Calculated properties

r²SCAN predicts that an O atom (neighbours Zn at 1.92 Å (which has 4 O), In at 2.09 Å (5 O), In at 2.13 Å (5 O); 2.6 Å from the defect) at an O vacancy (charge +1; the missing O was bonded to 2 In, 1 Ga and 1 Zn; nearest metals In at 1.8 Å, In at 2.1 Å, Ga at 2.1 Å, Zn at 2.7 Å and In at 3.1 Å) in amorphous-phase InGaZnO4 (remark: a learned potential made the glass) has an integrated s spin density within the atom's PAW sphere of 0.009 electrons and a spin-up minus spin-down p occupancy of the atom's PAW sphere of 0.048 electrons.
ωB97M-V//ωB97X-D3(BJ) gives the gas-phase dissociative ionization e⁻ + WO2(OEt)2 → WO(OEt)2⁺ + O + 2 e⁻ (remark: not checked against measurements) a thermochemical threshold Eth(0 K) of 13.93 eV.